Calculated properties

Sn3Si5Ge8 (R3m), Sb substituting for Ge (site 5 of 8), 1 in 24
functional: DFT (r2SCAN)
cell parameter a: 4.097 Å
unit-cell parameter c: 80.19 Å
average distance from the dopant site to its 4 nearest neighbors: 2.699 Å
change in cell volume per atom: 1.304 %

rhombohedral TiCuAl$_5$ (R3m), O$_{i}^{0}$ defect, 28-atom supercell
functional: hybrid DFT (HSE06)
electronic DOS in a window of about ±0.4 eV centered on the Fermi energy: 0.437 states/eV per atom

Zn2InSb2 (P-3m1), (10-11) surface, 13.4 Å film
functional: hybrid DFT (HSE06)
computed bandgap energy: 0.00 eV

cubic LaFe$_2$ (Fd$\bar{3}$m), V$_{La}^{0}$ defect, 24-atom supercell
functional: hybrid DFT (HSE06)
electronic DOS in a window of about ±0.4 eV centered on the Fermi energy: 0.591 states/eV per atom
DOS spin polarization near E$_F$: -47.91 %
maximum local spin moment: 2.893 μ_B

Ni2CuSb (Fm-3m), (110) surface, 4.2 Å film
functional: HSE12s+SOC
computed bandgap energy: 0.00 eV

HfGe, slab model of the (001) surface, ≈10 Å thick, Ge → Pb substitution at the outermost Ge sites
functional: MS-B86bl
electronic DOS in a window of about ±0.2 eV centered on the Fermi energy: 0.600 states/eV per atom

WPt$_3$Ni, slab model of the (010) surface, thickness ≈ 14 Å, indices referred to the ordered cell
functional: DFT (r2SCAN)
vacuum work function: 5.27 eV

ZnBr2, sheet
functional: DFT (PBEsol)
electron affinity (EA): 3.40 eV

Y4CuZn2Ga (R-3m), (11-20) surface, 9.9 Å film
functional: DFT (PBEsol)
vacuum work function: 3.48 eV

BaSr2Zn (P4mm)
functional: hybrid DFT (HSE06)
electronic DOS in a window of about ±0.2 eV centered on the Fermi energy: 0.898 states/eV per atom

monoclinic ordered Cs$_{0.4}$Li$_{0.6}$Br (C2/m), (010) face, film 6.5 angstroms in thickness
functional: SOGGA
ionization energy: 5.54 eV

monoclinic Pb$_3$S$_2$Se (C2/c), (010) face, film 12.7 angstroms in thickness
functional: DFT (PBEsol)
E$_{surf}$: 0.38 J m-2